Simulation summary

With GGA-PBEsol, we obtain for HfTaZn in Fmmm a lowest zone-center optical phonon frequency (negative if imaginary) of 47.84 cm-1, an EPC constant λ of 0.533 and a 300 K electron mean free path of 3.126 nm.
With GGA-PBEsol, we obtain for CdY$_{4}$Zn$_{2}$Al in R-3m a lowest zone-center optical phonon frequency (negative if imaginary) of 81.28 cm-1, a basal-plane ρ$_{e}$-ph at 300 K of 57.22 μΩ·cm, a phonon-limited resistivity along the c axis at 300 K of 83.96 μΩ·cm, an EPC constant λ of 0.378 and a 300 K electron mean free path of 3.290 nm.
With SevenNet-0 (machine-learned potential), we obtain for Hf$_{2}$Zr$_{2}$O in P4/mmm a lowest zone-center optical phonon frequency (negative if imaginary) of -51.49 cm-1.
With HSE12, we obtain for ordered Sc$_{2}$In$_{0.5}$Al$_{0.5}$ in P-6m2 a lowest zone-center optical phonon frequency (negative if imaginary) of 83.98 cm-1.
With GGA-PBEsol, we obtain for Ga$_{4}$C$_{3}$ in R-3m (keeping the Al$_{4}$C$_{3}$ lattice) a lowest zone-center optical phonon frequency (negative if imaginary) of 91.24 cm-1.
Calculations on RhNiCuIn in F-43m with HSE06 yield a lowest zone-center optical phonon frequency (negative if imaginary) of 168.2 cm-1.
With r²SCAN, we obtain for CuCd2InSe4 in Cm a lowest zone-center optical phonon frequency (negative if imaginary) of 36.69 cm-1.
With PET-OMat-S (machine-learned potential), we obtain for Ag$_{2}$B in P-3m1 a lowest zone-center optical phonon frequency (negative if imaginary) of 35.66 cm-1.